First-principles data

- aqueous GeCl$_{3}$-OGeH$_{3}$ + HF$_{2}$⁻ reaction (Ge–O cleavage, GeO$_{2}$ cluster model), plus 3 explicit H2O, etchant conc. 1 M, proceeding associatively: ωB97M-V/SMD//B3LYP-D4 (remark: this method missed its lab check) Gibbs energy of the fourth transition state relative to the separated reactants (Ge-O breaks, 25 °C) 21.1 kJ/mol, Gibbs energy of the product complex relative to the separated reactants (25 °C) -24.9 kJ/mol